Calculated properties

Calculations on a Ga atom (bonded to 5 O; to 4 O without the defect; 3.92 Å from the defect) at interstitial H (charge -1; as H on metal; nearest metals Zn at 1.6 Å, In at 1.9 Å, Zn at 2.5 Å, Ga at 3.5 Å and Ga at 3.5 Å) in InGaZnO4 (amorphous) with r2SCAN meta-GGA (remark: not checked against measurements; a learned potential made the glass; usually not the lowest form at this charge; without the cell's charged background, about 0.2 eV higher per unit of positive charge; with the core hole its sign may differ) yield an initial-state contribution to the Ga 1s binding energy shift from the average over Ga atoms in the defect-free film of -0.25 eV and an initial-state Ga 1s core-level binding energy shift relative to the same atom in the defect-free structure of -0.18 eV.